amorphous InGaZnO_x (In/Ga/Zn molar ratio 1/2/1), Ga atom (bonded to 4 O at 1.80 to 1.94 Å), undefected host, quenched structure no. 6; LAK on r2SCAN geometries (remark: such values missed their lab check; a learned potential made the glass); ⁷¹Ga quadrupolar coupling constant C_Q -21.4 MHz
amorphous In-Ga oxide (In:Ga = 2:1), Ga atom (bonded to 4 O at 1.82 to 1.94 Å) (the higher in coupling of 2 such), defect-free, quenched sample 5; r2SCAN with semicore states (remark: such values missed their lab check; a learned potential made the glass); ⁷¹Ga quadrupolar coupling constant C_Q 29.0 MHz